Relaxed structures from a DFT study of interstitial N at the C core of the basal 30° Shockley partial in SiC (P63mc)

They can include metastable forms and reference structures, such as a clean host or a free molecule. Learned potentials proposed many of the starting structures, and made any amorphous part.

The host after the guest has left (448 C and 448 Si atoms), relaxed in r2SCAN:
896
Lattice="19.1785 -20.1684 -0.681 18.2296 20.1684 0.7312 0 0 12.3107" pbc="T T T"
C 15.361 -0.33 0.031
Si 11.8 0.253 0.039
C 19.042 -2.832 0.148
Si 20.809 -2.199 0.125
C 17.28 -17.958 0.193
Si 20.856 -17.338 0.2
C 20.891 -5.353 0.236
Si 19.098 -4.728 0.22
C 13.716 -2.856 0.23
C 24.429 -2.799 0.179
Si 15.467 -2.219 0.16
Si 26.206 -2.136 0.193
C 10.125 -0.515 0.232
C 15.56 -15.435 0.283
C 20.901 -15.447 0.254
Si 19.124 -14.812 0.261
C 19.147 -12.916 0.29
C 24.511 -12.933 0.323
Si 15.588 -12.288 0.319
Si 20.931 -12.292 0.293
C 15.593 -10.404 0.317
C 20.934 -10.399 0.302
Si 17.369 -9.771 0.297
Si 22.715 -9.763 0.326
C 12.029 -7.889 0.342
C 17.358 -7.878 0.276
C 22.704 -7.861 0.317
Si 15.577 -7.258 0.287
Si 20.915 -7.243 0.28
C 15.552 -5.372 0.254
Si 13.767 -4.751 0.285
Si 24.47 -4.695 0.275
C 13.81 -12.904 0.359
C 10.258 -10.392 0.419
C 26.29 -10.399 0.392
Si 12.036 -9.772 0.365
Si 10.25 -7.276 0.395
Si 26.283 -7.208 0.394
C 10.241 -5.402 0.393
C 26.279 -5.296 0.358
Si 10.221 -2.35 0.384
Si 28.072 -9.762 0.459
C 28.066 -7.85 0.481
Si 8.463 -4.779 0.482
Si 29.895 -4.695 0.544
C 8.442 -2.9 0.519
C 31.674 -5.346 0.597
C 29.941 -2.798 0.602
Si 5.009 -2.232 0.631
C 3.224 -2.849 0.659
Si 31.756 -2.189 0.689
C 5.12 -0.335 0.719
C 31.885 -0.295 0.835
Si 3.361 0.305 0.76
Si 35.432 0.321 0.838
Si 30.146 0.345 0.907
C 3.452 2.196 0.883
C 30.207 2.243 1.022
Si 7.111 2.755 1.004
Si 33.748 2.845 0.96
C 7.117 4.67 1.028
Si 5.324 5.327 0.981
Si 28.483 2.97 1.138
Si 32.023 5.374 1.065
C 10.694 7.227 1.144
Si 7.116 7.865 1.053
C 8.94 2.13 1.17
C 28.494 4.826 1.158
Si 10.707 5.316 1.156
Si 26.713 5.418 1.235
C 26.711 7.295 1.225
Si 12.476 7.862 1.217
Si 28.49 7.903 1.166
C 12.466 9.761 1.222
Si 24.928 10.395 1.218
C 24.929 12.277 1.21
Si 12.473 12.928 1.25
C 24.998 2.251 1.311
C 12.504 4.698 1.265
C 23.182 4.75 1.317
Si 16.074 5.349 1.328
Si 21.404 5.37 1.338
C 16.051 7.246 1.286
C 21.384 7.261 1.305
Si 17.827 7.875 1.303
Si 23.155 7.892 1.279
C 17.817 9.764 1.291
C 23.15 9.771 1.259
Si 14.25 10.395 1.264
Si 19.596 10.395 1.288
C 14.254 12.295 1.282
C 19.602 12.289 1.295
Si 17.828 12.914 1.305
Si 23.157 12.898 1.262
C 17.853 14.804 1.337
C 23.17 14.776 1.292
Si 16.082 15.439 1.338
Si 21.411 15.425 1.33
Si 25.071 0.352 1.432
C 14.346 2.195 1.414
C 19.698 2.214 1.422
Si 12.538 2.804 1.351
Si 17.909 2.834 1.42
Si 23.222 2.863 1.366
C 17.862 4.724 1.355
C 16.136 17.335 1.4
Si 17.927 17.963 1.416
C 23.339 -0.298 1.519
Si 19.787 0.319 1.524
C 18.016 19.858 1.495
C 12.72 -0.345 1.62
C 18.026 -0.32 1.558
Si 9.18 0.262 1.553
Si 14.462 0.298 1.558
C 19.946 -17.961 1.724
Si 18.179 -17.33 1.74
C 16.368 -2.839 1.711
C 21.725 -2.822 1.686
Si 18.13 -2.209 1.67
Si 23.496 -2.181 1.683
C 18.224 -15.441 1.794
Si 16.454 -14.805 1.822
Si 21.8 -14.813 1.804
C 21.824 -12.915 1.832
Si 18.256 -12.29 1.832
C 18.26 -10.401 1.836
Si 20.038 -9.767 1.837
C 14.696 -7.885 1.835
C 20.026 -7.871 1.821
Si 18.241 -7.25 1.809
C 12.903 -5.395 1.847
C 18.214 -5.362 1.769
C 23.578 -5.333 1.816
Si 16.426 -4.734 1.777
Si 21.777 -4.717 1.769
C 27.206 -2.719 1.813
Si 12.821 -2.237 1.77
C 16.475 -12.912 1.851
Si 12.927 -12.274 1.907
Si 23.611 -12.294 1.857
C 12.928 -10.395 1.898
C 23.612 -10.396 1.872
Si 14.704 -9.772 1.859
Si 25.394 -9.756 1.919
C 9.364 -7.889 1.949
C 25.386 -7.845 1.923
Si 12.918 -7.27 1.868
Si 23.595 -7.228 1.86
Si 11.127 -4.789 1.922
Si 27.19 -4.651 1.903
C 11.1 -2.929 1.921
Si 9.367 -9.77 1.965
Si 7.588 -7.277 2.01
Si 28.965 -7.218 2.037
C 7.589 -5.403 2.032
C 28.975 -5.313 2.052
Si 5.829 -4.759 2.095
Si 7.61 -2.246 2.112
Si 29.052 -2.157 2.142
Si 32.582 -4.719 2.16
C 5.846 -2.869 2.159
C 32.635 -2.822 2.227
Si 2.356 -2.212 2.211
Si 34.435 -2.2 2.265
C 7.652 -0.364 2.349
C 2.448 -0.316 2.289
Si 0.687 0.316 2.314
Si 5.968 0.301 2.297
Si 27.635 0.549 2.343
C 34.529 -0.305 2.365
Si 32.769 0.331 2.401
Si 4.353 2.828 2.446
C 29.276 -0.291 2.452
C 6.124 2.184 2.481
C 32.852 2.22 2.494
C 4.401 4.717 2.501
Si 31.098 2.861 2.563
C 31.131 4.75 2.61
Si 8.011 5.324 2.589
C 8.011 7.233 2.601
C 27.622 2.368 2.701
Si 9.827 2.811 2.718
C 9.811 4.699 2.686
Si 29.374 5.417 2.689
C 29.38 7.294 2.697
Si 9.796 7.86 2.672
C 9.789 9.764 2.69
C 25.818 9.776 2.749
Si 25.852 2.916 2.82
C 25.829 4.789 2.792
Si 13.395 5.335 2.813
Si 24.056 5.394 2.839
C 13.375 7.238 2.772
C 18.721 7.254 2.848
C 24.045 7.279 2.815
Si 15.155 7.869 2.814
Si 20.494 7.881 2.842
Si 25.82 7.901 2.77
C 15.144 9.762 2.808
C 20.485 9.766 2.825
Si 11.571 10.401 2.752
Si 16.926 10.395 2.827
Si 22.262 10.396 2.803
C 11.57 12.307 2.775
C 16.931 12.292 2.84
C 22.265 12.283 2.803
Si 15.153 12.918 2.83
Si 20.495 12.911 2.833
C 11.646 2.192 2.902
C 22.353 2.228 2.924
Si 15.232 2.824 2.948
Si 20.573 2.845 2.945
C 15.188 4.716 2.871
C 20.526 4.734 2.888
Si 18.745 5.359 2.886
C 15.179 14.81 2.861
C 20.516 14.798 2.864
Si 18.75 15.435 2.884
C 18.8 17.329 2.944
C 26.052 -0.247 2.985
Si 22.439 0.334 3.037
C 17.029 2.207 2.972
C 15.362 -0.326 3.127
C 20.691 -0.312 3.078
Si 11.816 0.3 3.146
Si 17.123 0.311 3.084
C 19.04 -2.833 3.222
Si 15.467 -2.216 3.244
Si 20.806 -2.199 3.201
C 10.133 -0.37 3.192
C 17.28 -17.957 3.27
Si 20.844 -17.332 3.278
C 20.895 -15.442 3.332
Si 19.12 -14.809 3.338
C 15.55 -5.37 3.333
C 20.89 -5.353 3.314
Si 19.096 -4.728 3.296
C 13.714 -2.85 3.318
C 24.445 -2.786 3.256
Si 26.234 -2.117 3.277
C 15.56 -15.434 3.36
C 13.81 -12.903 3.435
C 19.145 -12.914 3.367
C 24.503 -12.92 3.402
Si 15.588 -12.286 3.397
Si 20.929 -12.289 3.371
C 15.592 -10.401 3.395
C 20.933 -10.398 3.38
Si 12.036 -9.77 3.443
Si 17.368 -9.77 3.375
Si 22.714 -9.762 3.403
C 12.03 -7.887 3.42
C 17.357 -7.877 3.354
C 22.703 -7.861 3.395
Si 15.575 -7.255 3.365
Si 20.915 -7.243 3.358
C 26.281 -5.296 3.434
Si 13.767 -4.744 3.367
Si 24.476 -4.688 3.352
Si 10.202 -2.243 3.427
C 10.257 -10.389 3.495
C 26.289 -10.397 3.47
Si 28.071 -9.759 3.537
Si 10.251 -7.277 3.478
Si 26.284 -7.207 3.471
C 10.243 -5.403 3.48
C 28.066 -7.848 3.558
Si 8.476 -4.781 3.56
Si 29.894 -4.696 3.626
C 8.468 -2.904 3.613
C 31.673 -5.346 3.675
C 3.215 -2.849 3.739
C 29.937 -2.8 3.692
Si 4.991 -2.224 3.716
Si 31.751 -2.185 3.774
C 5.072 -0.328 3.824
C 31.866 -0.291 3.932
Si 3.328 0.312 3.853
Si 8.601 0.284 3.945
Si 35.433 0.322 3.915
Si 30.106 0.353 4.002
C 3.434 2.203 3.962
Si 33.748 2.846 4.037
C 30.21 2.241 4.106
Si 7.042 2.814 4.057
C 7.088 4.704 4.1
Si 5.305 5.348 4.057
Si 32.024 5.375 4.142
Si 7.113 7.869 4.131
C 8.827 2.162 4.163
Si 28.477 2.926 4.224
C 28.49 4.801 4.239
Si 10.708 5.324 4.244
C 10.695 7.232 4.228
Si 28.49 7.906 4.242
Si 26.715 5.413 4.313
C 26.712 7.292 4.302
Si 12.478 7.866 4.296
C 12.467 9.764 4.3
C 23.15 9.771 4.336
Si 14.251 10.396 4.341
Si 24.927 10.395 4.294
C 24.926 12.276 4.286
Si 12.473 12.928 4.328
Si 23.156 12.901 4.336
C 24.997 2.26 4.385
Si 12.535 2.807 4.442
Si 23.222 2.863 4.44
C 12.504 4.703 4.354
C 17.864 4.726 4.432
C 23.182 4.751 4.393
Si 16.078 5.352 4.406
Si 21.404 5.37 4.414
C 16.053 7.249 4.364
C 21.384 7.262 4.382
Si 17.829 7.876 4.381
Si 23.155 7.892 4.355
C 17.818 9.765 4.368
Si 19.596 10.396 4.365
C 14.254 12.296 4.36
C 19.602 12.289 4.371
Si 17.827 12.915 4.383
C 17.852 14.804 4.414
C 23.169 14.785 4.366
Si 16.082 15.44 4.415
Si 21.407 15.426 4.407
Si 25.109 0.369 4.492
C 14.344 2.197 4.5
C 19.702 2.215 4.499
Si 17.914 2.836 4.497
C 16.135 17.335 4.476
Si 17.925 17.963 4.492
C 18.041 -0.32 4.633
C 23.357 -0.289 4.579
Si 19.793 0.319 4.6
C 18.016 19.859 4.574
Si 18.135 -2.209 4.747
C 12.685 -0.342 4.735
Si 14.453 0.302 4.658
C 19.943 -17.96 4.805
Si 18.176 -17.329 4.82
C 18.217 -5.363 4.847
Si 21.778 -4.715 4.845
C 16.377 -2.842 4.787
C 21.727 -2.819 4.76
Si 23.5 -2.174 4.754
C 18.223 -15.44 4.873
Si 16.453 -14.805 4.9
Si 21.796 -14.812 4.882
C 16.475 -12.913 4.928
C 21.822 -12.914 4.909
Si 18.256 -12.29 4.91
Si 23.608 -12.29 4.936
C 18.261 -10.401 4.913
Si 14.702 -9.769 4.936
Si 20.039 -9.768 4.915
C 14.691 -7.879 4.913
C 20.027 -7.872 4.899
Si 12.91 -7.261 4.947
Si 18.243 -7.251 4.887
Si 23.595 -7.228 4.937
C 12.888 -5.376 4.925
C 23.579 -5.333 4.89
Si 16.43 -4.736 4.854
C 27.197 -2.729 4.894
Si 12.818 -2.227 4.859
Si 12.927 -12.274 4.984
C 12.928 -10.396 4.974
C 23.611 -10.393 4.951
Si 9.366 -9.774 5.042
Si 25.394 -9.754 4.998
C 9.362 -7.896 5.025
C 25.387 -7.843 5
Si 11.11 -4.749 4.999
Si 27.187 -4.655 4.981
C 11.059 -2.832 5.003
Si 7.586 -7.285 5.084
Si 28.964 -7.219 5.115
C 7.588 -5.409 5.104
C 28.973 -5.317 5.131
Si 5.828 -4.764 5.169
Si 32.584 -4.72 5.237
C 5.852 -2.871 5.233
Si 7.623 -2.269 5.185
Si 29.023 -2.146 5.221
C 32.64 -2.825 5.303
Si 2.346 -2.212 5.289
Si 34.437 -2.199 5.342
C 7.697 -0.376 5.398
C 2.437 -0.316 5.381
C 34.537 -0.305 5.441
Si 0.679 0.318 5.4
Si 5.962 0.298 5.378
C 29.165 -0.261 5.513
Si 32.781 0.332 5.47
Si 4.34 2.829 5.523
C 6.113 2.184 5.553
C 32.856 2.221 5.572
Si 31.102 2.864 5.637
C 4.396 4.719 5.579
C 9.794 4.658 5.747
C 31.132 4.751 5.687
Si 8.005 5.323 5.662
C 8.011 7.232 5.678
Si 9.795 7.866 5.749
C 27.593 2.371 5.774
Si 9.779 2.737 5.754
Si 29.376 5.42 5.758
C 13.379 7.242 5.849
C 29.381 7.296 5.77
Si 25.82 7.899 5.846
C 9.787 9.768 5.768
C 25.817 9.773 5.825
Si 11.571 10.402 5.829
Si 25.838 2.927 5.894
C 15.194 4.719 5.948
C 25.824 4.795 5.871
Si 13.402 5.342 5.889
Si 24.052 5.397 5.917
C 18.721 7.254 5.926
C 24.043 7.28 5.892
Si 15.158 7.872 5.892
Si 20.494 7.881 5.92
C 15.146 9.764 5.886
C 20.485 9.766 5.902
Si 16.927 10.396 5.905
Si 22.261 10.395 5.879
C 11.57 12.307 5.853
C 16.932 12.292 5.917
C 22.264 12.283 5.878
Si 15.154 12.918 5.908
Si 20.493 12.91 5.91
C 15.18 14.81 5.939
C 20.513 14.797 5.941
C 25.946 -0.284 6.041
C 11.605 2.15 5.975
C 17.037 2.208 6.047
C 22.358 2.228 6.001
Si 15.242 2.829 6.024
Si 20.576 2.845 6.023
C 20.528 4.733 5.966
Si 18.746 5.359 5.964
Si 18.747 15.434 5.962
C 18.794 17.329 6.022
Si 22.451 0.334 6.107
Si 27.59 0.553 6.137
C 15.398 -0.331 6.189
C 20.7 -0.311 6.156
Si 17.143 0.311 6.154
C 19.044 -2.832 6.3
C 24.428 -2.799 6.334
Si 15.479 -2.221 6.317
Si 20.81 -2.199 6.278
Si 26.206 -2.136 6.348
Si 11.775 0.263 6.296
C 17.28 -17.957 6.351
Si 20.847 -17.335 6.36
C 15.559 -15.435 6.439
C 20.898 -15.445 6.411
Si 19.122 -14.81 6.418
C 19.146 -12.915 6.445
Si 20.93 -12.291 6.45
C 17.359 -7.879 6.431
Si 15.578 -7.259 6.443
Si 20.915 -7.243 6.436
C 15.555 -5.374 6.409
C 20.892 -5.353 6.391
Si 13.773 -4.752 6.444
Si 19.099 -4.728 6.374
Si 24.47 -4.694 6.43
C 13.729 -2.862 6.387
C 13.81 -12.904 6.513
C 24.503 -12.922 6.478
Si 15.588 -12.288 6.474
C 15.593 -10.403 6.47
C 20.934 -10.399 6.459
C 26.288 -10.397 6.548
Si 12.037 -9.774 6.519
Si 17.369 -9.772 6.452
Si 22.714 -9.761 6.482
C 12.032 -7.892 6.497
C 22.704 -7.86 6.473
C 26.278 -5.296 6.513
C 10.258 -10.394 6.571
Si 28.071 -9.76 6.616
C 28.066 -7.849 6.637
Si 10.254 -7.285 6.551
Si 26.283 -7.207 6.55
C 10.248 -5.409 6.554
Si 8.473 -4.82 6.639
Si 10.228 -2.331 6.646
Si 29.895 -4.695 6.699
C 8.465 -2.935 6.685
C 31.674 -5.346 6.753
C 3.21 -2.852 6.811
C 29.941 -2.798 6.758
Si 4.98 -2.235 6.783
Si 31.756 -2.189 6.844
C 5.094 -0.343 6.902
Si 3.338 0.309 6.939
C 31.885 -0.295 6.991
Si 8.529 0.249 6.961
Si 35.429 0.321 6.996
C 3.442 2.196 7.044
C 10.17 -0.506 7.116
Si 30.146 0.345 7.063
Si 7.04 2.814 7.126
Si 33.748 2.845 7.117
Si 5.305 5.345 7.134
C 8.8 2.128 7.234
C 30.207 2.243 7.177
C 7.088 4.701 7.176
Si 32.023 5.374 7.221
Si 7.113 7.868 7.209
Si 28.483 2.97 7.293
C 28.494 4.826 7.313
Si 10.708 5.319 7.3
C 10.695 7.228 7.295
Si 28.49 7.902 7.32
C 12.506 4.7 7.416
Si 26.712 5.417 7.39
C 16.053 7.249 7.442
C 26.711 7.294 7.38
Si 12.477 7.865 7.371
Si 23.154 7.89 7.433
C 12.467 9.763 7.377
C 17.818 9.765 7.446
C 23.148 9.769 7.413
Si 14.251 10.395 7.419
Si 19.596 10.395 7.443
Si 24.926 10.389 7.371
C 14.254 12.296 7.438
C 19.602 12.289 7.449
C 24.924 12.269 7.361
Si 12.473 12.928 7.406
Si 23.154 12.894 7.411
C 23.166 14.779 7.438
C 24.998 2.251 7.466
Si 12.54 2.806 7.499
Si 23.222 2.862 7.521
C 17.865 4.725 7.511
C 23.182 4.75 7.472
Si 16.078 5.352 7.484
Si 21.404 5.369 7.493
C 21.384 7.261 7.46
Si 17.829 7.876 7.459
Si 17.827 12.914 7.461
C 17.852 14.804 7.492
Si 16.081 15.44 7.493
Si 21.403 15.422 7.483
Si 25.071 0.352 7.587
C 14.354 2.196 7.564
C 19.703 2.215 7.577
Si 17.916 2.835 7.576
C 16.134 17.335 7.556
Si 17.924 17.963 7.573
C 18.041 -0.32 7.714
C 23.339 -0.297 7.674
Si 14.514 0.298 7.708
Si 19.795 0.319 7.68
C 18.012 19.858 7.658
C 21.725 -2.822 7.841
Si 18.138 -2.209 7.825
Si 23.496 -2.181 7.838
C 12.809 -0.36 7.765
C 19.949 -17.963 7.885
Si 18.18 -17.331 7.899
C 18.219 -5.364 7.924
Si 16.432 -4.738 7.932
Si 21.777 -4.717 7.924
C 16.38 -2.843 7.865
Si 12.839 -2.262 7.934
C 18.226 -15.442 7.951
Si 16.454 -14.806 7.978
Si 21.805 -14.823 7.961
C 16.476 -12.913 8.006
C 21.826 -12.922 7.988
Si 18.257 -12.291 7.989
Si 23.611 -12.293 8.015
C 18.261 -10.403 7.991
C 23.611 -10.396 8.029
Si 14.706 -9.776 8.014
Si 20.039 -9.769 7.993
C 14.701 -7.891 7.991
C 20.028 -7.872 7.976
Si 12.923 -7.28 8.025
Si 18.244 -7.252 7.964
Si 23.595 -7.229 8.016
C 12.914 -5.41 8.002
C 23.578 -5.333 7.971
C 27.206 -2.719 7.968
Si 12.927 -12.276 8.062
C 12.929 -10.399 8.051
Si 9.367 -9.779 8.118
Si 25.394 -9.757 8.076
C 9.363 -7.903 8.1
C 25.386 -7.845 8.078
Si 11.141 -4.802 8.09
Si 27.189 -4.651 8.058
C 11.126 -2.965 8.113
Si 7.585 -7.301 8.161
Si 28.965 -7.218 8.193
C 7.583 -5.432 8.178
C 28.975 -5.313 8.207
Si 5.82 -4.794 8.248
Si 7.583 -2.398 8.226
Si 32.582 -4.719 8.315
C 5.817 -2.89 8.304
Si 29.052 -2.157 8.298
C 32.634 -2.822 8.383
Si 2.352 -2.214 8.37
Si 34.434 -2.2 8.422
Si 6.047 0.249 8.441
C 2.448 -0.319 8.459
C 34.527 -0.305 8.522
Si 0.686 0.315 8.479
Si 27.634 0.549 8.498
C 29.276 -0.291 8.607
Si 32.767 0.33 8.557
C 6.162 2.148 8.632
Si 4.363 2.802 8.606
C 10.161 -0.457 8.725
C 32.852 2.22 8.65
Si 31.098 2.861 8.719
C 4.411 4.7 8.657
Si 8.007 5.322 8.738
Si 9.815 2.787 8.81
C 9.804 4.681 8.806
C 31.131 4.75 8.766
Si 29.374 5.417 8.844
C 8.011 7.23 8.754
Si 9.796 7.857 8.825
C 9.788 9.762 8.845
C 27.621 2.367 8.856
C 25.829 4.788 8.948
C 13.376 7.238 8.925
C 29.38 7.293 8.851
Si 25.819 7.898 8.925
C 25.816 9.772 8.904
Si 11.571 10.4 8.907
C 11.569 12.306 8.93
C 11.639 2.174 9.029
Si 25.852 2.916 8.975
C 15.19 4.716 9.025
C 20.527 4.734 9.044
Si 13.397 5.336 8.965
Si 18.745 5.359 9.042
Si 24.055 5.393 8.995
C 18.721 7.254 9.004
C 24.044 7.277 8.97
Si 15.156 7.869 8.97
Si 20.493 7.88 8.997
C 15.144 9.762 8.964
C 20.485 9.766 8.98
Si 16.926 10.395 8.983
Si 22.261 10.394 8.957
C 16.932 12.292 8.995
C 22.265 12.281 8.956
Si 15.153 12.918 8.986
Si 20.494 12.909 8.988
C 15.179 14.81 9.017
C 20.515 14.796 9.019
Si 18.749 15.434 9.04
C 26.052 -0.247 9.141
C 17.034 2.207 9.125
C 22.354 2.228 9.08
Si 15.237 2.825 9.099
Si 20.574 2.845 9.102
C 18.798 17.329 9.099
C 20.693 -0.312 9.237
Si 11.833 0.278 9.201
Si 17.14 0.311 9.24
Si 22.441 0.334 9.194
C 15.392 -0.331 9.278
C 17.281 -17.958 9.427
Si 20.86 -17.342 9.439
C 19.042 -2.833 9.379
C 24.445 -2.786 9.411
Si 15.483 -2.221 9.397
Si 20.807 -2.199 9.358
Si 26.234 -2.117 9.432
C 20.904 -15.451 9.49
C 15.56 -15.435 9.516
Si 19.126 -14.814 9.495
C 19.148 -12.917 9.523
Si 20.933 -12.295 9.528
C 20.934 -10.402 9.536
Si 17.37 -9.773 9.53
C 17.361 -7.88 9.509
Si 15.581 -7.262 9.52
Si 20.915 -7.244 9.514
C 15.56 -5.377 9.487
C 20.891 -5.353 9.469
Si 13.779 -4.76 9.521
Si 19.098 -4.728 9.452
Si 24.476 -4.688 9.507
C 13.741 -2.868 9.47
C 13.81 -12.905 9.591
C 24.507 -12.928 9.555
Si 15.589 -12.289 9.553
C 15.594 -10.405 9.55
C 26.289 -10.401 9.626
Si 12.038 -9.778 9.598
Si 22.715 -9.764 9.56
C 12.034 -7.9 9.575
C 22.704 -7.863 9.551
Si 10.254 -7.3 9.631
Si 26.284 -7.208 9.627
C 10.247 -5.44 9.627
C 26.281 -5.297 9.589
C 10.257 -10.393 9.65
Si 28.071 -9.762 9.692
C 28.066 -7.85 9.713
Si 8.486 -4.822 9.697
C 8.459 -2.956 9.707
Si 10.156 -2.183 9.652
C 31.673 -5.347 9.831
Si 29.893 -4.696 9.782
C 29.937 -2.8 9.848
C 3.217 -2.852 9.891
Si 4.998 -2.243 9.887
Si 31.75 -2.185 9.929
Si 8.929 0.376 9.915
C 5.15 -0.349 9.973
Si 3.373 0.301 10.004
C 31.864 -0.292 10.087
Si 35.432 0.321 10.071
C 3.461 2.188 10.125
Si 30.105 0.353 10.158
Si 7.091 2.792 10.211
Si 33.748 2.846 10.193
Si 5.318 5.335 10.214
C 8.892 2.205 10.299
C 30.209 2.241 10.262
C 7.101 4.69 10.252
Si 32.024 5.374 10.298
Si 7.115 7.863 10.288
Si 28.477 2.926 10.38
C 28.489 4.801 10.395
Si 10.704 5.305 10.391
C 10.692 7.219 10.377
Si 12.475 7.86 10.449
Si 28.489 7.903 10.398
C 24.926 12.269 10.443
C 24.997 2.26 10.54
C 12.503 4.696 10.498
C 23.182 4.751 10.549
Si 26.715 5.412 10.468
C 16.052 7.247 10.519
C 21.383 7.261 10.538
C 26.711 7.291 10.458
Si 17.828 7.875 10.537
Si 23.154 7.891 10.511
C 12.465 9.76 10.455
C 17.818 9.764 10.524
C 23.149 9.769 10.491
Si 14.25 10.394 10.497
Si 19.596 10.395 10.521
Si 24.926 10.39 10.452
C 14.253 12.294 10.515
C 19.603 12.289 10.527
Si 12.472 12.927 10.483
Si 17.828 12.914 10.539
Si 23.155 12.891 10.492
C 23.166 14.771 10.52
Si 25.109 0.369 10.648
C 14.344 2.191 10.641
Si 12.536 2.801 10.579
Si 23.222 2.863 10.597
C 17.863 4.725 10.589
Si 16.076 5.35 10.562
Si 21.404 5.369 10.57
C 17.853 14.804 10.57
Si 16.082 15.439 10.571
Si 21.406 15.422 10.563
C 16.136 17.334 10.632
Si 17.926 17.962 10.65
C 23.357 -0.289 10.736
C 19.701 2.214 10.655
Si 17.913 2.835 10.654
C 18.014 19.857 10.731
C 12.677 -0.362 10.812
C 18.04 -0.321 10.796
Si 14.449 0.294 10.776
Si 19.792 0.319 10.76
C 16.379 -2.843 10.947
C 21.727 -2.819 10.917
Si 18.137 -2.209 10.906
Si 23.5 -2.174 10.911
C 19.95 -17.965 10.959
Si 18.181 -17.332 10.974
C 18.226 -15.443 11.028
Si 21.809 -14.822 11.039
Si 18.244 -7.252 11.042
C 18.218 -5.364 11.003
C 23.579 -5.333 11.046
Si 16.432 -4.737 11.011
Si 21.779 -4.716 11.001
C 27.197 -2.729 11.049
Si 12.815 -2.256 10.989
Si 16.455 -14.807 11.055
C 16.476 -12.914 11.084
C 21.827 -12.921 11.066
Si 12.927 -12.275 11.14
Si 18.257 -12.292 11.066
Si 23.614 -12.298 11.092
C 12.929 -10.399 11.131
C 18.261 -10.403 11.069
C 23.613 -10.398 11.107
Si 14.705 -9.774 11.092
Si 20.039 -9.769 11.07
C 14.697 -7.887 11.068
C 20.028 -7.873 11.054
Si 12.917 -7.274 11.101
Si 23.595 -7.229 11.092
C 12.901 -5.399 11.076
Si 11.123 -4.783 11.134
Si 27.187 -4.655 11.136
C 11.092 -2.916 11.123
C 7.753 -0.489 11.141
Si 9.366 -9.777 11.199
Si 25.395 -9.757 11.153
C 9.362 -7.902 11.182
C 25.387 -7.845 11.155
Si 7.589 -7.284 11.241
Si 7.627 -2.308 11.25
Si 28.965 -7.221 11.27
C 7.591 -5.41 11.255
C 28.973 -5.318 11.286
Si 5.824 -4.776 11.328
C 9.311 -0.595 11.319
Si 32.584 -4.72 11.392
C 5.843 -2.906 11.385
Si 2.356 -2.216 11.447
Si 29.023 -2.146 11.377
C 32.64 -2.825 11.458
Si 34.437 -2.2 11.498
C 2.456 -0.321 11.523
Si 0.691 0.314 11.549
Si 6.105 0.281 11.534
C 34.535 -0.306 11.596
Si 32.78 0.332 11.625
C 29.164 -0.261 11.668
C 6.184 2.167 11.718
C 32.856 2.221 11.727
Si 4.387 2.809 11.687
C 4.415 4.704 11.735
Si 31.102 2.863 11.793
C 31.132 4.751 11.843
Si 8.017 5.306 11.822
C 8.013 7.222 11.834
C 27.593 2.371 11.93
Si 9.828 2.724 11.935
C 9.806 4.651 11.909
Si 29.375 5.419 11.914
C 29.38 7.295 11.926
Si 9.795 7.857 11.904
C 9.788 9.762 11.922
C 25.823 4.795 12.027
Si 13.396 5.336 12.043
C 13.376 7.238 12.003
C 24.043 7.28 12.048
Si 15.155 7.869 12.047
Si 25.819 7.899 12.002
C 15.144 9.762 12.041
C 25.816 9.772 11.983
Si 11.57 10.399 11.985
Si 22.262 10.394 12.036
C 11.569 12.305 12.008
C 22.266 12.282 12.037
C 11.644 2.149 12.114
Si 25.838 2.926 12.05
C 15.188 4.714 12.102
C 20.527 4.733 12.122
Si 18.744 5.359 12.12
Si 24.052 5.397 12.072
C 18.72 7.253 12.082
Si 20.494 7.88 12.075
C 20.485 9.766 12.058
Si 16.926 10.395 12.061
C 16.932 12.291 12.073
Si 15.154 12.917 12.063
Si 20.495 12.909 12.067
C 15.18 14.809 12.094
C 20.516 14.797 12.098
Si 18.75 15.434 12.118
C 25.946 -0.284 12.197
C 17.029 2.206 12.202
C 22.357 2.228 12.157
Si 15.232 2.822 12.177
Si 20.574 2.845 12.179
C 18.8 17.329 12.177
C 20.698 -0.312 12.314
Si 17.122 0.31 12.309
Si 22.45 0.334 12.264
Si 27.59 0.553 12.293
